First-principles data

Calculations on the band of the bend of OH bonded to Hf and Si (one mode per cell) at the reacting site after the step O-HfBr3* + H2O → O-HfBr2(OH)* + HBr (earlier: HfBr4 binds at O-H and loses Br as HBr) on α-cristobalite SiO2(101) with 4.9 single silanols per nm² (1.6 nm² cell) with PBEsol (remark: such values missed their lab check in r2SCAN+rVV10; the product may have lower forms) yield a harmonic vibrational wavenumber ν̃ of 914 cm^-1.

Calculations on the band of the scissor of CH2 bonded to C and N (mixed with the antisymmetric deformation of CH3 bonded to C; the higher in wavenumber of 2 such; one mode per cell) at the reacting site before the step N-Hf(NH2)(NEtMe)2* + NH3 → N-Hf(NH2)2(NEtMe)* + HNEtMe (earlier: Hf(NEtMe)4 binds at N-H and loses NEtMe as HNEtMe, then NH3 replaces the grafted group's NEtMe with NH2, releasing HNEtMe) on (0001)-oriented β-Si3N4 with 6.0 NH2 and 6.0 NH surface species per nm² (cell area 1.5 nm²) with rev-vdW-DF2 (remark: such values missed their lab check in r2SCAN+rVV10) yield a harmonic vibrational wavenumber ν̃ of 1460 cm^-1.

With PBEsol at r2SCAN's lattice, we obtain for Ga incorporated on the Al sublattice adjacent to Si incorporated on the Al sublattice in theta-Al2O3 (charge -1, C1 symmetry, local vibrational mode: the only one, mainly a stretch of O-Si) (remark: its lab check passed, but had no case like this) an ω_harm of 1021 cm^-1.

Calculations on a gain peak (mostly the antisymmetric deformation of CH3 bonded to Si) in the infrared difference spectrum (after less before, reacting groups only, field normal to the surface, 20 cm-1 line width) of the step SiMe2(NMe2)2 → SiMe2(NMe2)* + NMe2* on clean monoclinic HfO2(-111) surface (cell area 1.3 nm²) with r2SCAN+rVV10 (remark: such values missed their lab check in r2SCAN+rVV10; the product may have lower forms) yield a harmonic vibrational wavenumber ν̃ of 1445 cm^-1.

With rev-vdW-DF2, we obtain for the band of the symmetric Si-O stretch of O bonded to Ga and Si (mixed with the Ga-O stretch of O bonded to Ga and Si; one mode per cell) at the reacting site after the step O-H* + O-SiH2(NEt2)* → (O)2SiH2* + HNEt2 (earlier: SiH2(NEt2)2 binds at O-H and loses NEt2 as HNEt2) on amorphous InGaZnO4 surface with 6.9 OH groups per nm² (cell area 1.2 nm²) (remark: such values missed their lab check in r2SCAN+rVV10; one small patch, and a learned potential made the glass; the product may have lower forms) a harmonic vibrational wavenumber ν̃ of 917 cm^-1.

With r2SCAN+rVV10, we obtain for the band of the C-C stretch of CH3 bonded to C (the lower in wavenumber of 2 such; one mode per cell) at the reacting site after the step AlMe2(OiPr) → AlMe(OiPr)* + Me* on clean (0001) surface of ruthenium (cell area 1.0 nm²) (remark: such values missed their lab check in r2SCAN+rVV10; the product may have lower forms) a harmonic vibrational wavenumber ν̃ of 842 cm^-1 and an ω_harm (D in place of H) of 722 cm^-1.